DFT-r2SCAN gives RhCu3 (space group P-6m2, No. 187) a mean atomic volume of 12.2 A^3/atom.
DFT-PBEsol predicts that Sn3Ge2Pb7 (space group Cm, No. 8) has a mean atomic volume of 36.4 A^3/atom.
DFT-PBEsol predicts that HfAuZn (space group P-6m2, No. 187) has a mean atomic volume of 17.0 A^3/atom.
N12 predicts that MgLaAgAu (space group R3m, No. 160) has a mean atomic volume of 23.3 A^3/atom.
r2SCAN+SOC gives Sr4ZnTl (space group P4/mmm, No. 123) a mean atomic volume of 38.9 A^3/atom.
SevenNet-0 (machine-learned potential) gives Si2Ge3C (space group Imm2, No. 44) (remark: doubtful: it relaxed to a cell whose proportions differ from the given one's by over 8%) a mean atomic volume of 18.0 A^3/atom.
DFT-PBEsol predicts that Ag3TiF7 (space group R3m, No. 160) has a mean atomic volume of 13.0 A^3/atom.
SG4 gives W3SiGe5 (space group C2, No. 5) a mean atomic volume of 14.6 A^3/atom.